Simulation summary

Crystal  Symmetry  System  Theory  Result
Rh4GeSbAs2  Pm  -  r2SCAN+rVV10  volume per atom 16.1 Å^3/atom
Cs4ZnSe3  P213  (211) surface  r2SCAN+rVV10  surface formation energy 0.32 J m⁻²
PtNb  Pmmn  -  r²SCAN  density ρ 14.72 g/cm^3; E$_{hull}$ (compound itself excluded from the hull) 49 meV per atom; cohesive energy 6.72 eV per atom; DOS at E$_{F}$ 0.69 per eV per atom
Ti$_{8}$Au$_{3}$N$_{6}$  P6$_{3}$/mmc  -  r²SCAN  E$_{form}$ -1.50 eV per atom
wurtz-stannite CdAg$_{2}$SiS$_{4}$  -  -  HSE  E$_{form}$ -0.58 eV per atom
Li3CuAl2O4F2  R-3m  -  r²SCAN  total magnetic moment per atom 0.00 Bohr magnetons per atom
ZnTeO4  P21/c  -  HSE  total magnetic moment per atom 0.00 Bohr magnetons per atom
Fe2Pd7  C2/m  (31-2) surface  r²SCAN  surface formation energy 1.59 J m⁻²